Simulation summary

compound; system; functional; remark; result
clean (110) facet of Mo; "reaction Si(NCO)4 → Si(NCO)3* + NCO* at a full inhibitor layer of aniline (bound by aniline → C6H6N* + ½ H2; 2.6 per nm²), 1.54 nm² cell"; r2SCAN+rVV10; an unconfirmed saddle; "q_Bader of the reacting Mo atom at the transition state 0.62 e; q_Bader of the reacting Si atom at the transition state 3.25 e; q_Bader of the reacting N atom at the transition state -1.46 e"
amorphous Ta₂O₅ with an OH density of 4.7 per nm², holding the product of O-H* + MoOCl₄ → O-MoOCl₃* + HCl; reaction MoOCl3* + H2 → MoHOCl2* + HCl, 1.27 nm² cell; r2SCAN+rVV10; "one patch of a glass that a learned potential made; the precursor's own reaction is doubtful; the slab has a lower form"; "q_Bader of the reacting Mo atom at the transition state 2.49 e; q_Bader of the reacting Cl atom at the transition state -0.60 e"
clean (110) facet of W; "reaction MoCl5 → MoCl4* + Cl* at a full inhibitor layer of acetone (bound by acetone → C3H5O* + ½ H2; 4.7 per nm²), less one molecule per cell,, 1.48 nm² cell"; r2SCAN+rVV10; the inhibitors move aside, over an unknown barrier; "q_Bader of the reacting Mo atom at the transition state 1.40 e; q_Bader of the reacting Cl atom at the transition state -0.60 e"
Cu2O(100) with 5.6 bridging OH per nm² (a model of copper's native oxide), carrying the product of O-H* + Mo(NtBu)2(NMe2)2 → O-Mo(NtBu)2(NMe2)* + HNMe2; reaction Mo(NtBu)2(NMe2)* + H2 → MoH(NtBu)(NHtBu)(NMe2)*, 1.43 nm² cell; r2SCAN+rVV10; -; "q_Bader of the reacting Mo atom at the transition state 2.27 e; q_Bader of the reacting N atom at the transition state -1.14 e"
clean (0001) facet of Co; "reaction MoO2Cl2 → MoOCl2* + O* at a full inhibitor layer of butylphosphonic acid (bound by BuPO3H2 → PC4H10O3* + ½ H2; 5.4 per nm²), 1.47 nm² cell"; r2SCAN+rVV10; "an unconfirmed saddle; the inhibitors move aside, over an unknown barrier"; "q_Bader of the reacting Mo atom at the transition state 1.97 e; q_Bader of the reacting O atom at the transition state -1.09 e"
hydroxylated hexagonal La2O3(0001), with 10.0 OH per nm²; reaction O-H* + MoO2Cl2 → O-MoOCl2(OH)*, 1.20 nm² cell; r2SCAN+rVV10; "other bonds change too; the saddle may be that of another motion; the slab has a lower form; the surface has many forms, and lower ones may exist"; q_Bader of the reacting Mo atom at the transition state 2.69 e